DFT results

At the r2SCAN meta-GGA level, PaLiGeS<sub>4</sub> (space group Imma, No. 74) shows a field gradient Vzz (Li) of 0.037 ×10²¹ V/m², a field gradient's asymmetry (Li) of 0.95, a quadrupole coupling size (Li) of 0.036 MHz, a highest NQR line (Li) of 0.020 MHz, a field gradient Vzz (Pa) of -22.8 ×10²¹ V/m² and a field gradient's asymmetry (Pa) of 0.99.